Computed values

At the r²SCAN level, KNaTl2O2 (Cm) shows a V/N of 22 Å^3/atom.